Compound; System; Method; Remark; Difference in gas-referenced transition-state energy between the covered and clean surfaces (covered − clean) [eV]
reaction Ru(cyclo[CCHCHCHCHCH])(chd)* → Ru(chd)* + cyclo[CCHCHCHCHCH]* on Ru(0001) precovered with 7.5 CO per nm²; 1.59 nm² cell, chd: 1,3-cyclohexadiene; RPBE//rev-vdW-DF2; the clean surface's cell may differ in width; 2.76
reaction MoH2Cp2* → MoH2(Cp)* + (Cp)* on Mo(110) precovered with 6.8 O per nm²; surface cell area 1.75 nm²; r2SCAN+rVV10//rev-vdW-DF2; "the same calculation in rev-vdW-DF2 missed its lab check on clean surfaces' barriers; the clean surface was searched harder than the layer; the clean surface's value is doubtful"; 1.40